Calculations on monoclinic (P21/c) Hf0.5Zr0.5O2 with Ce on 6.25% of the cation sites (clamped to the polar phase's (001) plane at +1% biaxial strain, in its own lowest orientation, one quasi-random Hf15Zr15Ce2O64 cell) with DFT (LDA) (remark: not checked against measurements) yield an ε_r^S (static, mean) of 19.9, an out-of-plane static permittivity at fixed strain, long axis along the film normal and twofold axis in plane of 16.5, an average high-frequency dielectric constant ε_∞ of 5.32, a lowest principal static dielectric constant at constant strain of 16.2, an intermediate principal static κ at fixed strain of 21.1 and a largest principal low-frequency dielectric constant, clamped (fixed strain) of 22.4. Calculations on an isolated pair of neutral Ag and Cd atoms (lowest electronic state found) with scalar-relativistic r2SCAN yield a highest occupied one-electron energy level at an internuclear separation of 0.8 Å of -4.41 eV, a highest occupied one-electron energy level at an internuclear separation of 0.9 Å of -6.78 eV, a highest occupied one-electron energy level at an internuclear separation of 1 Å of -5.88 eV, a highest occupied one-electron energy level at an internuclear separation of 1.1 Å of -5.86 eV, a highest occupied one-electron energy level at an internuclear separation of 1.2 Å of -5.14 eV and a highest occupied one-electron energy level at an internuclear separation of 1.3 Å of -3.79 eV. With DD-r2SCAN, we obtain for interstitial Ga in InGaZnO4 (P2/m) (with its cations ordered, net spin 0 μB at charge +3 and 1 μB at charge +2, in a metastable form at charge +3) (remark: the same atoms are lower as another defect; one charge is never the lowest (negative U)) a (3+/2+) level relative to the valence band maximum of 3.23 eV and a (3+/2+) level's depth below the conduction band minimum of 0.86 eV. Calculations on the reaction O-H* + Hf(OtBu)4 → O-Hf(OtBu)3* + tBuOH (Hf(OtBu)4 = tetrakis(tert-butoxo)hafnium) at a full inhibitor layer of (dimethylamino)trimethylsilane (bound by SiMe3(NMe2) + H* → SiC3H9* + C2H7N; 2.8 per nm²), less one molecule per cell, on amorphous SiO2 surface with an OH density of 4.1 nm⁻² (1.45 nm² cell, gas at 10 Pa) with transition-state theory on HSE06-D3(BJ)//r2SCAN+rVV10 (remark: not checked against measurements; one patch of a glass that a learned potential made; the slab has a lower form; with estimated vibrations) yield an Arrhenius activation energy of the reaction from the adsorbed state at 250 °C of 0.71 eV, a common logarithm of the forward reaction rate coefficient (per second, from the adsorbed state) at 250 °C of 3.9, a log10 of the reverse rate constant in s⁻¹ at 250 °C of 6.1, an E_a for desorption of the gaseous product (Arrhenius, 250 °C) of 0.47 eV, a log10 k in s⁻¹ for the product desorption step at 250 °C of 10.8 and a log10 of the reaction probability at 250 °C of -8.3. With BEEF-vdW on rescaled rev-vdW-DF2 geometries, we obtain for atomic F on the Al/Ir-terminated IrAl(110) surface (2.0 F atoms/nm², most stable site) (remark: the same calculation in rev-vdW-DF2 missed its lab check on pure metals; has an imaginary mode, so a lower structure may lie near) an adsorption energy (F taken from gaseous HF minus ½ H2, negative if exothermic) of -0.83 eV. With r2SCAN+rVV10, we obtain for (dimethylamino)trimethylsilane adsorbed on hydroxylated monoclinic ZrO2(-111), with 4.5 bridging OH per nm² (1.33 nm² cell) (remark: includes a rearrangement of the surface) a d_min(N_molecule–Zr_surface) of 2.65 Å, a max. Δd/d_0 of the molecule's Si-N bonds on adsorption of 4 % and a total Bader charge of the adsorbed molecule of 0.03 e. Calculations on a pair of substitutional titanium (replacing copper) and interstitial oxygen atoms in cubic copper (Fm-3m, cubic) (108-site supercell) with PBEsol on rescaled r2SCAN geometries (remark: not checked against measurements; only an order of magnitude, with no vibrational entropy) yield a log10 of the equilibrium association constant K = [XY]/([X][Y]) in dilute solution at 100 °C (pair and free-solute concentrations per host atom) of 18.5 and a log10 of the equilibrium association constant K = [XY]/([X][Y]) in dilute solution at 400 °C (pair and free-solute concentrations per host atom) of 10.6. With r2SCAN+rVV10//rev-vdW-DF2, we obtain for CNH2 adsorbed on Al-terminated RuAl(100) (remark: the same calculation in rev-vdW-DF2 missed its lab check) a formation energy E_f with respect to gaseous CH4, NH3 and H2 of 2.57 eV. Calculations on the gas-phase dissociation HfMe → Hf + CH3 with PBE0-D3(BJ)//ωB97X-D3(BJ) (remark: not checked against measurements; an atom's spin-orbit lowering may be too small) yield a BDE(0 K) of 2.96 eV. Calculations on the gas-phase dissociation ZrCl2(OtBu)⁺ → ZrCl2 + OtBu⁺ (rearranged) with ωB97M-V//ωB97X-D3(BJ) (remark: not checked against measurements) yield a dissociation energy at 0 K of 4.27 eV. With harmonic transition-state theory on rev-vdW-DF2, we obtain for Al(CH3)Br2* → Al(CH3)Br* + Br* on Mo(110) (remark: this method missed its lab check on barriers; a bond is so stretched that an adsorbate may be little more than its pieces; no saddle, as the path falls straight to the products; a reactant or product has no intact minimum; further bonds break past the saddle) a log10 of the reverse rate coefficient in s⁻¹ per surface site at 300 °C, for unit coverages of the reacting species of 5.6. With ωB97X-D3(BJ), we obtain for gaseous AlCpMe2⁺ (doublet, cation of: (cyclopentadienyl)dimethylaluminium) a lowest Hirshfeld spin population among the CH3 ligands of 0.15 and a highest Hirshfeld spin density on any one methyl ligand of 0.65. With harmonic transition-state theory on rev-vdW-DF2, we obtain for CH3CH2C(C)(O)CHCHC* → CH3CH2C(O)CHCHC* + C* on Rh(211) (remark: this method missed its lab check on barriers) a log10 k_fwd (s⁻¹) at 200 °C of 4.9, a log10 k_fwd (s⁻¹) at 300 °C of 6.4, a log10 k_fwd (s⁻¹) at 400 °C of 7.4 and a log10 of the reverse rate coefficient in s⁻¹ per surface site at 300 °C, for unit coverages of the reacting species of 1.4. With ωB97M-V//ωB97X-D3(BJ), we obtain for the gas-phase dissociative electron attachment e⁻ + HfOBr2 → HfOBr⁻ + Br (remark: not checked against measurements) a thermochemical onset at 0 K of 2.29 eV. Calculations on a Si dopant on an Al site next to interstitial H in α-alumina (charge -1, spin 1/2, about C3 symmetry, nucleus: Al with 6 O at 1.84 to 1.98 Å, 3.2 Å from the atom with the most spin, mean of 3 alike) with PBEsol on HSE06 geometries yield a net spin within the atom's Voronoi cell of 0.004 electrons. With DFT (r2SCAN), we obtain for cubic nickel monoaluminide (Pm-3m, cubic) (under a constant hydrostatic pressure of 8 GPa, in tension along [111], other stresses relaxed, stress and strain counted from the hydrostatic state) (remark: past the first instability in r2SCAN) a bond distance r_Ni–Al (bond with the largest elongation, ε_tensile = 15%) of 2.810 Å, a bond distance r_Ni–Al (bond with the largest elongation, ε_tensile = 17.5%) of 2.871 Å, a bond distance r_Ni–Al (bond with the largest elongation, ε_tensile = 20%) of 2.932 Å, a bond distance r_Ni–Al (bond with the largest elongation, ε_tensile = 22.5%) of 2.993 Å, a bond distance r_Ni–Al (bond with the largest elongation, ε_tensile = 25%) of 3.054 Å and a bond distance r_Ni–Al (bond with the largest elongation, ε_tensile = 27.5%) of 3.115 Å. Calculations on the removal of one surface atom as HfF4(g) on amorphous HfO2 with 6.7 OH per nm², after adsorbing 6.7 HF per nm² (1.20 nm² cell) with r2SCAN+rVV10 (remark: not checked against measurements; a rebuilt layer, which a real surface needn't reach; an upper bound; one patch of a glass that a learned potential made) yield an E_rem, lowest value among the sites found, any ligands sourced from the surface of 6.40 eV. With r2SCAN+rVV10, we obtain for a surface Al atom (bonded to 3 N, and to N of the adsorbate; level with the adsorbate-free surface's top heavy atom; one of 2 alike) beside intact adsorbed SiMe2(NMe2)2 on clean AlN(10-10) surface (coverage 1.08 per nm²) (remark: at best metastable, as a reacted form is lower) a length of the shortest aluminum–nitrogen bond of 1.80 Å, a maximum Al–N bond length of 1.89 Å and a r(Al_surf–N_ads) of 2.12 Å. With DFT (LDA), we obtain for tetragonal P42/nmc ZrO2 with Nb substituting 3.12% of the cation sites and N substituting 1.56% of the anion sites (stress-free, one quasi-random Zr31NbO63N cell) (remark: the same calculation in r2SCAN+rVV10 missed its lab check) an E − E_Pca2_1 of 10.3 meV per formula unit. With transition-state theory on rev-vdW-DF2//r2SCAN+rVV10, we obtain for the reaction RuCp2 → C10H9Ru* + H* (by C-H scission, with the H going to the surface's N; RuCp2 = bis(cyclopentadienyl)ruthenium) at a full inhibitor layer of aniline (bound by aniline → C6H6N* + ½ H2; 4.5 per nm²) on clean TiN(100) surface (1.78 nm² cell, gas at 10 Pa) (remark: not checked against measurements; from a constrained structure, not a true saddle; its electronic state is in doubt; with estimated vibrations) a common logarithm of the forward reaction rate coefficient (per second, from the adsorbed state) at 250 °C of -33.1. With transition-state theory on optB88-vdW//r2SCAN+rVV10, we obtain for the reaction AcOH → OAc* + H* (by O-H scission; AcOH = acetic acid) on a-WO3 surface (4.1 OH nm⁻²) representing the native oxide of tungsten (1.46 nm² cell, gas at 10 Pa) (remark: r2SCAN+rVV10 missed its lab check on sticking probabilities; a higher saddle may lie on the way; an unconfirmed saddle; one patch of a glass that a learned potential made; with estimated vibrations) a common logarithm of the forward reaction rate coefficient (per second, from the adsorbed state) at 250 °C of 5.2. Calculations on the gas-phase reaction ZnI2 + H2O → ZnI(OH) + HI with ωB97M(2)//PBE0-D3(BJ) (remark: not checked against measurements) yield a reaction enthalpy at 298 K of 111.7 kJ/mol. With RPBE//rev-vdW-DF2, we obtain for (CH3)3CNH on the Si-terminated (10-12) surface of TaSi2 (remark: the same calculation in rev-vdW-DF2 missed its lab check) a formation energy E_f with respect to gaseous CH4, NH3 and H2 of 2.87 eV. Calculations on a vacuum-separated Hf0.5Zr0.5O2 (001) slab containing 7 cation planes and constructed from the tetragonal structure (space group P42/nmc) (indexed on a 3.6 × 3.6 × 5.2 Å cell, Hf and Zr in alternate planes, bare) with one-shot HSE06 on r2SCAN+rVV10 orbitals and geometries (remark: not checked against measurements; the k-mesh can miss a band edge) yield an ionisation energy (mean of both faces) of 8.39 eV, an E_ea averaged over the two sides of 3.08 eV and a theoretical band-gap energy (counting any surface states) of 5.3 eV. Calculations on Ti_Si at the ISF on the (111) plane in cubic silicon carbide (F-43m, cubic) (charge 0) with r2SCAN (VASP) yield a Bader charge on Ti at the site closest to the fault plane of 1.8 e, a distance from Ti on the site closest to the fault plane to its nearest C neighbor of 2.005 Å, a Ti off-site displacement (site nearest the fault plane) of 0.05 Å, a titanium Bader net charge away from the fault (bulk-like site) of 1.8 e, a distance from Ti to its nearest C neighbor in the bulk-like region far from the fault of 2.001 Å and an off-site shift Δr(Ti) at a site remote from the fault of 0.00 Å. Calculations on the etch step (*N)3Si(NH2) + HF(g) → (*N)3SiF + NH3(g) (HF replacing NH2) on amorphous Si3N4 with 4.3 NH2 and 4.3 NH per nm² (at the Si that starts bonded to N at 1.72, N at 1.75, N at 1.77 and N at 1.77 Å, whose 1.72 Å bond breaks, 1.16 nm² cell) with r2SCAN+rVV10 (remark: one patch of a glass that a learned potential made; one site of one small amorphous model; the surface is metastable, as it has a lower form) yield a vibrational zero-point correction to ΔE‡ with respect to the pre-reaction adsorption complex of 0.05 eV, a ZPE correction to the transition-state energy relative to the separated reactants of 0.15 eV and a ΔZPE_ads (before reaction) of 0.09 eV. Calculations on the gas-phase dissociative ionization e⁻ + Si(iBu)Cl3 → SiCl3⁺ + iBu + 2 e⁻ with PBE0-D3(BJ)//ωB97X-D3(BJ) (remark: not checked against measurements) yield a thermochemical onset at 0 K of 11.68 eV. Calculations on interstitial H near the interface of fully strained Si0.5Ge0.5 on Si(001) (4.2 Å into the Si0.5Ge0.5 from interface 1, bonded to 2 Si at charge +1, bonded to 1 Si at charge -1) with HISS (remark: one site in one model; the same calculation in HSE06 missed its lab check) yield a Fermi level position above the Si0.5Ge0.5 VBM where the stable charge state changes between +1 and -1 of 0.49 eV. With CCSD(T)//ωB97X-D3(BJ), we obtain for the MoF4(OH) + F⁺ + 2e⁻ channel in the electron ionization of gas-phase MoF5(OH) (remark: not checked against measurements; some of this molecule's thresholds have a large triples correction) a thermochemical onset at 0 K of 20.80 eV. Calculations on the dissociation of NiCl2(PH3) into NiCl(PH3) and Cl in the gas phase with PBE0-D3(BJ)//ωB97X-D3(BJ) (remark: not checked against measurements; the double hybrid and the other functionals disagree) yield a BDE(0 K) of 2.95 eV. With DFT (r2SCAN), we obtain for a Ni dopant on a B site in hexagonal zirconium diboride (P6/mmm, hexagonal) (rich limits set by the pure elements or spontaneous vacancies, ignoring other compounds) (remark: not checked against measurements; may not be converged with the cell's size) an E_sol(Ni), Zr-rich, μ_Ni = E_bulk(Ni) of 0.33 eV and an E_sol(Ni), B-rich, μ_Ni = E_bulk(Ni) of 1.93 eV. Calculations on the gas-phase formation of In(NH2NH)(CH3)2 and CH4 from In(CH3)3 and N2H4 by protonolysis with PBE0-D3(BJ)//ωB97X-D3(BJ) (remark: the same calculation in ωB97M-V missed its lab check on activation energies) yield a ΔH‡ (298 K, singlet path, vs. separated reactants) of 58.3 kJ/mol.